DFT results

Crystal; Case; Method; Remark; Monolayer thickness (from the uncoated surface's top atom to the molecules', not counting H) [Å]
unmodified AlN (10-10) surface; ordered monolayer of the phosphonic acid C11H26NO3P (R-PO(OH)2 → RPO3H* + H*, R = 11-aminoundecyl, H* on a surface anion), areal density 4.32 nm⁻², 2-molecule supercell; rev-vdW-DF2; "this kind of calculation missed its lab check; protons moved, so the layer isn't quite the equation's product; the molecules pull a cation off the surface, and may etch it"; 14.7
clean copper (110) surface; ordered monolayer of the phosphonic acid C8H19O3P (R-PO(OH)2 → RPO3H* + ½ H2, R = octyl), areal density 3.72 nm⁻², 1-molecule supercell; rev-vdW-DF2; this kind of calculation missed its lab check; 9.5